Sb adatom on free-standing monolayer 2H-WS2 | r2SCAN+rVV10 (remark: not checked against measurements) | formation energy when neutral (from solid Sb) 2.56 eV
gaseous CHFBr2, name: dibromofluoromethane | ωB97X-D3(BJ) | zero-point energy 0.565 eV | lowest harmonic wavenumber 175 cm-1 | highest harmonic wavenumber 3188 cm-1
unsupported 4-cation-layer HfO2 (001) slab cleaved from the monoclinic P21/c phase, 2 O replaced by 2 F apiece on each surface per 26 Å² cell | PBEsol on r2SCAN+rVV10 geometries (remark: not checked against measurements) | surface energy (mean of both faces, relative to the crystal and free HF and H2O at 0 K) -0.9 J/m² | energy relative to the bulk monoclinic (P21/c) phase and free HF and H2O at 0 K -368.8 meV per cation | energy change from the bare film (per O replaced by 2 F, taking up HF and giving off H2O, negative if favorable) -2.116 eV | magnitude of the difference between its faces' vacuum levels 0.00 eV
Mn at the Σ5 (210)[001] symmetric tilt grain boundary in fcc Ir, occupying Ir lattice sites, 3.03 solutes per nm² | r2SCAN | shortest Mn-Ir distance 2.82 Å | Bader charge of the Mn solute 1.04 e | expansion normal to the boundary, relative to the clean one 0.04 Å | magnetic moment of the Mn solute 3.98 μB
B2H6/β-Si3N4(0001) with 6.0 NH2 and 6.0 NH per nm², adsorbed without dissociation, 0.67/nm² | HSE06-D3//r2SCAN+rVV10 (remark: not checked against measurements) | adsorption energy (negative if bound) -0.35 eV
amorphous In-Ga-Zn oxide (In:Ga:Zn = 2:1:2), Ga atom (bonded to 5 O; to 4 O without the defect; 2.46 Å from the defect) at interstitial H (charge +1; as a hydroxyl; nearest metals Ga at 2.3 Å, Zn at 2.4 Å, Ga at 2.5 Å, Ga at 2.9 Å and In at 3.3 Å) | LAK on r2SCAN geometries (remark: such values missed their lab check; a learned potential made the glass; includes a lasting rearrangement of the glass) | quadrupole coupling C_Q of ⁷¹Ga 8.4 MHz
Ni_1 on Mo(110) | r2SCAN+rVV10 (remark: this method missed its lab check on barriers) | hopping diffusion barrier in the easiest direction 0.421 eV
interstitial H in a stack of monoclinic ZrO2(010) between TiN(001) electrodes, 9.2 Å from the electrode's outer plane at interface 2, in the monoclinic ZrO2, 9.2×10¹³ per cm² | r2SCAN (remark: one site in one model; the defect moves or rebonds away from this site; includes a wider rearrangement of the stack; only one void was searched; not checked against measurements) | formation energy at the electrode's Fermi level (against H2 molecules) -0.32 eV
gaseous RhOBr, name: bromooxorhodium | ωB97M-V//ωB97X-D3(BJ) (remark: a ground state's spin is unsure; spin-contaminated) | change in the cation's energy on relaxing from the neutral's geometry -0.10 eV
gas-phase reaction Cr(CO)4 → Cr(CO)3 + CO | ωB97M-V//PBE0-D3(BJ) (remark: this method missed its lab check; unsure, as CCSD(T) disagrees; a ground state's spin is unsure) | bond dissociation enthalpy at 298 K 125.5 kJ/mol | Gibbs energy of reaction at 298 K and 1 bar 68 kJ/mol | Gibbs energy of reaction at 500 K and 1 bar 28 kJ/mol | Gibbs energy of reaction at 700 K and 1 bar -11 kJ/mol
amorphous indium gallium zinc oxide with an atomic ratio of In:Ga:Zn = 1:3:6, In atom (bonded to 5 O; 3.87 Å from the defect) at an O vacancy (charge 0; the missing O was bonded to 1 Ga and 3 Zn; nearest metals Zn at 1.5 Å, Ga at 1.5 Å, Zn at 2.0 Å, Zn at 2.3 Å and Zn at 3.4 Å) | r2SCAN (remark: not checked against measurements; a learned potential made the glass; with the core hole its sign may differ) | initial-state In 1s binding-energy shift (relative to its element's mean in the defect-free film) 0.24 eV | initial-state In 1s binding-energy shift (relative to the same atom without the defect) 0.03 eV
Ga (single atom) / free-standing pristine 1L 1H-WSe2, at the highest point of the minimum-energy path through the sheet | r2SCAN+rVV10 | deformation energy of the sheet 5.87 eV